Calculated properties

Task: estimate the r2SCAN-D4//ωB97X-D3(BJ) result for the gas-phase dissociative ionization e⁻ + BCl2(Me-amd) → BCl(Me-amd) + Cl⁺ + 2 e⁻ (Me-amd: N,N'-dimethylacetamidinato) (remark: not checked against measurements).
Answer: 0 K thermochemical threshold energy 17.38 eV

Task: estimate the transition-state theory on optB88-vdW//r2SCAN+rVV10 result for the reaction [C2H3O2]* + AlMe3 → Me* + [C2H3O2]AlMe2 (AlMe3 = trimethylaluminium) at a full inhibitor layer of acetic acid (bound by AcOH + OH* → C2H3O2* + H2O; 3.4 per nm²) on non-crystalline SiO2 with 4.1 surface OH groups per square nanometer (1.45 nm² slab cell, gas phase at 10 Pa) (remark: not checked against measurements; from a constrained structure, not a true saddle; one patch of a glass that a learned potential made; the slab has a lower form; with estimated vibrations).
Answer: log10 of the site-normalized net reaction rate in s⁻¹ at 150 °C, with competing channels neglected -1.3, log10 of the site-normalized net reaction rate in s⁻¹ at 250 °C, with competing channels neglected -1.1 and log10 of the site-normalized net reaction rate in s⁻¹ at 350 °C, with competing channels neglected -1.1

Q: What does LAK on r2SCAN geometries give for an O atom (bonded to 3 In and 1 Ga; to 4 In without the defect; 3.84 Å from the defect) at an O vacancy holding one H (charge -1; as H on metal; the missing O was bonded to 4 In; nearest metals In at 1.9 Å, In at 2.0 Å, In at 2.5 Å, In at 2.7 Å and Ga at 3.6 Å) in InGaZnO4 in a low-density amorphous state at 5.53 g/cm³ (remark: such values missed their lab check; a learned potential made the glass; metals trap two of the electrons, and in HSE06 such forms are almost never as stable as charge +1; includes a lasting rearrangement of the glass)?
A: The nuclear quadrupole coupling constant C_Q of ¹⁷O is 2.15 MHz.

Task: estimate the r2SCAN ΔSCF on r2SCAN+rVV10 geometries result for a surface Ru atom (bonded to 9 Ru, and to Cl of the adsorbate; 1.2 Å below the adsorbate-free surface's top heavy atom) beside intact adsorbed SiCl2 on (2×2)-O_hcp/Ru(0001) at θ_O = 0.25 (coverage 0.99 × 10¹⁴ cm⁻²) (remark: its lab check passed, but had no case like this; a bond of the surface opens).
Answer: EB(Ru 3d5/2) (EF = 0, calibrated to one experimental line) 279.68 eV, Ru 3d5/2 CLS relative to the substrate component -0.31 eV, Ru 3d5/2 initial-state shift vs. the substrate line -0.27 eV and relaxation contribution to the Ru 3d5/2 chemical shift with respect to the substrate peak -0.04 eV